Simulation summary

Task: estimate the HSE06 result for MoW2Ta (Immm, no. 71).
Answer: N(E) within ~0.4 eV of EF 0.344 states/eV per atom

Task: estimate the r2SCAN result for Sc2RuAg2 (I4/mmm).
Answer: N(E) within ~0.4 eV of EF 0.399 states/eV per atom

Q: What does mTASK give for Au8SeF6 (R-3, no. 148)?
A: The N(E) within ~0.4 eV of EF is 0.265 states/eV per atom.

Q: What does LDA give for Au2SbSe (Cm, no. 8)?
A: The N(E) within ~0.4 eV of EF is 0.376 states/eV per atom.

Task: estimate the r2SCAN result for AgCu2Ir3Sc6 (Immm, no. 71).
Answer: N(E) within ~0.4 eV of EF 0.558 states/eV per atom, highest Gamma-point phonon wavenumber of the calculated cell 282.8 cm-1 and ΔH_mix relative to Sc2IrCu (Fm-3m) and Sc2IrAg (Fm-3m) 1.556 meV/atom

Q: What does r2SCAN give for Ni4MnCu3 (Fmm2)?
A: The N(E) within ~0.4 eV of EF is 0.754 states/eV per atom, the DOS spin polarization near EF is -55.87 %, the highest Gamma-point phonon wavenumber of the calculated cell is 285.7 cm-1 and the largest local spin magnetic moment μ_spin is 3.772 μB.

Q: What does MS2 give for CSi2 (P2/m, no. 10)?
A: The N(E) within ~0.4 eV of EF is 0.147 states/eV per atom.

Q: What does LDA give for SnFe9Si2 (Immm, no. 71)?
A: The N(E) within ~0.4 eV of EF is 1.060 states/eV per atom, the DOS spin polarization near EF is 6.87 % and the largest local spin magnetic moment μ_spin is 2.445 μB.